- Sr2Rh12Ge7 [P-6]: r2SCAN nearest neighbours (Rh–Ge) 2.36 Å, nearest neighbours (Sr–Ge) 3.15 Å
- NdCo5P3 [Pnma]: r2SCAN nearest neighbours (Co–P) 2.13 Å, nearest neighbours (Nd–P) 2.84 Å
- CuAl3As2Se2 [P-4m2]: r2SCAN nearest neighbours (Cu–Se) 2.42 Å, nearest neighbours (Al–Se) 2.43 Å, nearest neighbours (Al–As) 2.44 Å
- PbBeSiO4 [Cm]: r2SCAN nearest neighbours (Be–O) 1.61 Å, nearest neighbours (Si–O) 1.62 Å, nearest neighbours (Pb–O) 2.34 Å
- Mn5SnO8 [P1]: r2SCAN+U nearest neighbours (Mn–O) 1.89 Å, nearest neighbours (Sn–O) 1.96 Å
- CsHS2O6F2 [C2/c]: r2SCAN nearest neighbours (H–O) 1.20 Å, nearest neighbours (S–O) 1.43 Å, nearest neighbours (S–F) 1.59 Å, nearest neighbours (Cs–O) 3.13 Å
- C11H16N2O3 [P-1]: r2SCAN+rVV10 nearest neighbours (H–O) 0.99 Å, nearest neighbours (C–H) 1.08 Å, nearest neighbours (C–O) 1.26 Å, nearest neighbours (C–N) 1.36 Å
- half-Heusler TaRhSn: r2SCAN nearest neighbours (Rh–Sn) 2.67 Å, nearest neighbours (Ta–Rh) 2.67 Å
- Ba3Si5 [Cmcm]: r2SCAN nearest neighbours (Si–Si) 2.45 Å, nearest neighbours (Ba–Si) 3.38 Å
- Mg2CoNpO6 [R3]: r2SCAN+U nearest neighbours (Mg–O) 2.03 Å, nearest neighbours (Co–O) 2.07 Å, nearest neighbours (Np–O) 2.07 Å
- La2Pt4Ga3As [P-4m2]: r2SCAN nearest neighbours (Pt–Ga) 2.50 Å, nearest neighbours (Pt–As) 2.54 Å, nearest neighbours (La–Ga) 3.31 Å
- Sc2ZrIr9 [P4/mmm]: r2SCAN nearest neighbours (Ir–Ir) 2.77 Å, nearest neighbours (Sc–Ir) 2.77 Å, nearest neighbours (Zr–Ir) 2.78 Å